Computed values

| Compound | Symmetry | Theory | Result |
|---|---|---|---|
| ScCuAg2 | I-4m2 | r2SCAN | wavelength (dip in reflectance) 490 nm; reflectance (dip in reflectance) 39 % |
| tetragonal Pd4Pt5Zn | P4/mmm | r2SCAN | interband ε2 (0.5 eV) 115; interband ε2 (0.75 eV) 64; interband ε2 (1 eV) 47; interband ε2 (1.25 eV) 36; interband ε2 (1.5 eV) 29; interband ε2 (2 eV) 20 |
| ZrAgAl2 | P4/mmm | r2SCAN | unscreened plasma energy of free electrons 4.85 eV; least unscreened plasma energy over polarisations 4.45 eV; lowest plasmon 15.20 eV; sunlight absorbed by an opaque piece 47 %; daylight through a 10 nm film 29 %; width of hyperbolic range 0.00 eV |
| tetragonal Sr2CrTaO6 | I4/m | r2SCAN+U shifted to the HSE06 gap | refractive index at long wavelengths 2.08; electronic permittivity 4.35; refractive index at 589 nm 2.13; birefringence at long wavelengths 0.012; birefringence at 589 nm 0.013; Abbe number 31 |
| Ca2RuSi2 | C2/m | r2SCAN | formation energy -0.62 eV per atom |
| orthorhombic K2HgCl2F2 | Pbam | r2SCAN | field gradient Vzz (K) -1.09 ×10²¹ V/m²; field gradient's asymmetry (K) 0.72; quadrupole coupling size (K) 1.59 MHz; highest NQR line (K) 0.859 MHz; field gradient Vzz (Cl) -8.01 ×10²¹ V/m²; field gradient's asymmetry (Cl) 0.09 |
| C28H18Eu2N4O16S2 | P-1 | r2SCAN+rVV10 | shear modulus 12.3 GPa; Young's modulus 32.2 GPa; Poisson ratio 0.31; density 2.46 g/cm³; hydrostatic bulk modulus 22.8 GPa; universal anisotropy index 4.9 |
| monoclinic Na2PtH8 | C2/m | HSE06 | calculated band gap 5.53 eV |